compound; symmetry; theory; shortest Ba–Ir distance [Å]; shortest Ba–P distance [Å]; shortest Ba–I distance [Å]
monoclinic Ba6IrP2I3; C2/m, No. 12; r²SCAN+rVV10; 3.07; 3.17; 3.64